Computed values

1. a-SiO₂ (4.1 OH/nm²), reaction BuCCH → C6H10(HO)* (in which the surface's Si-O bond parts, with what it took from the surface in brackets; BuCCH = 1-hexyne), in-plane cell area 1.45 nm²: r2SCAN+rVV10 (remark: this method missed its lab check on barriers; one patch of a glass that a learned potential made; the slab has a lower form) Ea from the adsorbed state 2.42 eV, transition-state energy relative to the separated reactants 1.46 eV
2. Si(001)-(2×1) with SB steps lacking rebonded edge atoms and H passivation away from the reaction site, reaction SiH3* + H* → SiH2* + H2(g) (elimination from an adsorbed fragment; the group's H leaves with the other site's H) at two neighbouring atoms of a step's edge (Si-SiH3 and Si-H), in-plane supercell area 4.73 nm²: HSE06-D3(BJ)//r2SCAN+rVV10 (remark: not checked against measurements) activation energy Ea 2.67 eV